DFT results

When a carbon–carbon defect pair (C(i)–C(i)) in diamond cubic elemental silicon (charge -1, spin 1/2, about Cs symmetry, nucleus: Si with 4 Si at 2.31 to 2.36 Å, 3.35 Å from the atom with the most spin, mean of 2 alike) is calculated with DD-PBE0 on HSE06 geometries, the atomic spin population (Voronoi partitioning) is 0.038 electrons.
When interstitial Fe in 4H-SiC [P63mc] (4H polytype, charge 0, spin 1, about C3v symmetry, nucleus: Si with 4 C at 1.84 to 1.88 Å, 3.67 Å from the atom with the most spin) is calculated with r²SCAN on HSE06 geometries, the atomic spin population (Voronoi partitioning) is 0.016 electrons.